{"compound": "NaIn2GaI4", "space_group": "P2/m", "system": "-0.75% strain applied along the [001] axis", "method": "PBEsol", "remark": "doubtful", "mean electronic dielectric constant ε_∞": 7.272, "polarization-averaged long-wavelength refractive index": 2.697}
{"compound": "CdZn4SSe4", "space_group": "I-4m2", "method": "PBEsol", "remark": "doubtful", "mean electronic dielectric constant ε_∞": 7.317, "polarization-averaged long-wavelength refractive index": 2.705}
{"compound": "Na2TlBiI6", "space_group": "R3", "method": "PBEsol", "mean electronic dielectric constant ε_∞": 5.264, "polarization-averaged long-wavelength refractive index": 2.294}
{"compound": "CdS", "space_group": "P4_2/mnm", "system": "-2.4% strain applied along the [110] axis", "experiment": "unstrained CdS (greenockite, P63mc): refractive index = 2.506 (at 589 nm); unstrained CdS (wurtzite, P63mc): electronic permittivity = 5.4", "method": "r²SCAN+D4", "mean electronic dielectric constant ε_∞": 5.188, "polarization-averaged long-wavelength refractive index": 2.278}